Computed values

r2SCAN+rVV10 gives Mg/Ti co-substituted wurtzite GaN with cation-site fractions of 16.7% Mg and 16.7% Ti (film orientation (0001), biaxial strain 0%, one Ga32Mg8Ti8N48 SQS, switching path: uniform, via layered hexagonal) (remark: not checked against measurements) a barrier height for polarization switching of 373.3 meV per formula unit, an E_reversed − E_initial (dopants fixed in place) of 1.2 meV per formula unit and a P_s along c (ΔP/2) of 127.3 μC/cm2.
r2SCAN on HSE06 geometries predicts that the point defect Y_La in hexagonal lanthanum sesquioxide (No. 164) (charge -1, spin 1/2, about Cs symmetry, nucleus: La with 7 O at 2.37 to 2.86 Å, with the most spin) (remark: the defect's images may have set the spin's place) has an atomic spin population (Voronoi partitioning) of 0.087 electrons.
DFT (LDA) gives AlN, layered hexagonal, buckling suppressed by constraint, cation-site dopants Zn (16.7%) and Zr (16.7%) (epitaxially strained to the (0001) plane of the wurtzite phase at +3% biaxial strain, single Al32Zn8Zr8N48 SQS) (remark: not checked against measurements) a relative energy (wurtzite film = 0) of 120.0 meV per formula unit.
RPBE//r2SCAN+rVV10 gives the etch reaction NiF2(s) + C2H6(g) → NiF(C2H5)(g) + HF(g) of NiF2 bulk (P42/mnm) (remark: only r2SCAN+rVV10 has a lab check's verdict; another spin state is close in energy) a net reaction energy per atom removed of 2.42 eV.
PBEsol on HSE06 geometries predicts that Li_i-Mg_Si in α-quartz silicon(IV) oxide (No. 154) (charge +1, spin 1, about C2 symmetry, nucleus: Si with 4 O at 1.59 to 1.68 Å, 1.68 Å from the atom with the most spin, mean of 2 alike) (remark: the ground state is unsure; the isotropic part lacks core polarization) has a ²⁹Si isotropic hf coupling (A_xx + A_yy + A_zz)/3 of 14.8 MHz and an axial spin-dipolar term b of the ²⁹Si A-tensor (A∥ = a_iso + 2b) of -0.29 MHz.
DFT (r2SCAN) predicts that an O atom (bonded to 2 In, 1 Ga and 1 Zn; to 1 In, 1 Ga and 1 Zn without the defect; 3.04 Å from the defect) at an O vacancy with one H 3.6 Å away (charge -1; as H on metal; the missing O was bonded to 2 In and 1 Zn; the metals nearest to the vacant site are Zn at 1.4 Å, Ga at 1.5 Å, In at 2.4 Å, Zn at 2.9 Å and Zn at 3.5 Å) in amorphous InGaZnO4 (cooled at 3 K/ps) (remark: such values missed their lab check; a learned potential made the glass; metals trap two of the electrons, and in HSE06 such forms are almost never as stable as charge +1; the sign means little, as η is near 1) has a NQCC C_Q for ¹⁷O of -3.38 MHz and an EFG tensor asymmetry of 0.91.
DFT (r2SCAN) gives antimony diffusing by the vacancy mechanism in elemental tantalum (No. 229) (Ta-site substitutional–vacancy pair, vacancy also on the Ta site) (remark: this method missed its lab check on differences between solutes) an activation energy of diffusion with equilibrium vacancies of 3.72 eV and an extrinsic diffusion activation energy (fixed vacancy concentration) of 0.56 eV.
rev-vdW-DF2 gives the band of the O-H stretch of hydrogen-bonded OH bonded to two Hf (one mode per cell) at the reacting site before the step O-H* + RuCp2 → O-Ru(C5H5)* + CpH on hydroxylated monoclinic HfO2(-111), with 2.3 terminal OH and 2.3 bridging OH per nm² (1.3 nm² cell) (remark: not checked against measurements) an absolute IR intensity A per cell (E-field perpendicular to the surface) of 35 km/mol.
RPBE//rev-vdW-DF2 gives Al(CH3)Cp adsorbed on Al-terminated NiAl(100) (remark: the same calculation in rev-vdW-DF2 missed its lab check; an adsorbate's ring lies on the surface, and has nearly left its metal) an energy of formation from Al(s), CH4(g) and H2(g) of 6.15 eV.
G0W0@r2SCAN + r2SCAN relaxation energies predicts that the point defect S_N in silicon carbodiimide nitride (No. 41) (lattice site of multiplicity 8 and Wyckoff letter b, bonded to 1 C, bond lengths averaging 1.21 Å) (remark: the host's gap may be too narrow; not converged with the cell's size; not checked against measurements) has an ε(−/0) − E_v of 3.71 eV.
transition-state theory on HSE06-D3(BJ)//r2SCAN+rVV10 gives the reaction Ge-H* + SiCl4 → Ge-Cl* + SiHCl3 (ligand's swap with surface hydrogen) on H-terminated Ge(100)-(2×1) with one H per dimer atom (1.28 nm² simulation cell) (remark: not checked against measurements) a log10 of the gas-surface reaction rate in s⁻¹ per free site at a reactant gas pressure of 1 Torr and 100 °C of -12.1, a log10 of the gas-surface reaction rate in s⁻¹ per free site at a reactant gas pressure of 1 Torr and 200 °C of -9.2, a log10 of the gas-surface reaction rate in s⁻¹ per free site at a reactant gas pressure of 1 Torr and 300 °C of -7.3, a log10 of the gas-surface reaction rate in s⁻¹ per free site at a reactant gas pressure of 1 Torr and 400 °C of -5.9, a log10 of the rate constant in s⁻¹ from the adsorbed state at 100 °C of -7.2 and a log10 of the rate constant in s⁻¹ from the adsorbed state at 200 °C of -3.1.
r2SCAN+rVV10//rev-vdW-DF2 gives SiHCl3* → SiCl3* + H* on Ru/Si-terminated RuSi(110) (CsCl-type) with 12.3 O per nm² already adsorbed (periodic surface cell of 0.97 square nanometres) (remark: the same calculation in rev-vdW-DF2 missed its lab check on clean surfaces' barriers; the layer has a lower arrangement that the search missed; the barrier may be too high, as the path starts above the reactants' lowest state; the surface itself rearranges; counts from the reactant's rearranged layer; the top may be too high, as its layer is in a higher form than the reactant's; the search may have missed a lower arrangement of the layer; may include a further rebuilding of the surface; the clean surface's value is doubtful) a transition-state energy relative to that on the clean surface, both referenced to the gas phase of 1.52 eV.
TASK predicts that Si_Ga near the interface of the Si3N4-capped polar faces of GaN (1.5 Å into the GaN from interface 2 (N-face (000-1) GaN against Si3N4), site bonded to 4 N) (remark: one site in one model; one charge is only metastable; the same calculation in HSE06 missed its lab check) has a (+1/-1) charge transition level above the VBM of GaN of 4.32 eV.
RPBE+D4 gives Ta substituting for Si at the coincidence interface of Si-terminated CoSi2(111) with two sheets of graphene (solute coverage of one atom per 1.10 nm², surface unit cells matched 3:7, relative rotation 10.9°, 0.1% and 0.1% strain on graphene) (remark: the same calculation in r2SCAN missed its lab check; an idealized interface, with no sites tried inside the graphene) a change in ideal work of separation per segregant atom, Rice-Wang thermodynamic model, segregant on the CoSi2 fracture surface (negative if embrittling) of 0.18 eV.
rev-vdW-DF2 predicts that solid MnSn(CO)5Cl3 (molecular crystal, space group P21/c, 8 formula units per primitive cell) (remark: this method missed its lab check on differences between like compounds; melting and decomposition are ignored; this method overstates metal-organics' vapor pressures, on average over tenfold; a very soft mode may overstate the entropy and pressure; this functional's sublimation energies depend on the pseudopotentials) has a log10 vapour pressure (Pa) at 25 °C of 0.1, a log10 vapour pressure (Pa) at 75 °C of 2.4, a log10 vapour pressure (Pa) at 125 °C of 4.2 and an equilibrium sublimation temperature at p = 1 Torr of 341 K.
DD-r2SCAN gives N_i-In_Ga in wurtzite gallium mononitride (No. 186) (M_tot = 1 μ_B at q = 0, M_tot = 0 μ_B at q = -1) (remark: the pair isn't bound at some charges) an ε(−/0) − E_v of 2.89 eV and an E_c − ε(−/0) of 0.81 eV.